First-principles data

Formula  Space group  Method  Result
InGdBa3S6  R-3c, rhombohedral  r2SCAN+rVV10  electron density-of-states effective mass 0.61 m0; effective density of states in the conduction band at room temperature 1.2e+19 cm^-3; energy offset of the next same-spin conduction band 0.07 eV; absolute energy difference between the majority- and minority-spin conduction band edges 0.05 eV; valence-band hole effective mass 2.0 m0; hole DOS effective mass 4.7 m0
Cs3Ti2Cl9  P63/mmc  r2SCAN+U+rVV10  electron density-of-states effective mass 23 m0; effective density of states in the conduction band at room temperature 2.7e+21 cm^-3; energy offset of the next same-spin conduction band 0.00 eV; valence-band hole effective mass 30 m0; hole DOS effective mass 18 m0; 300 K effective density of valence-band states N_V 1.9e+21 cm^-3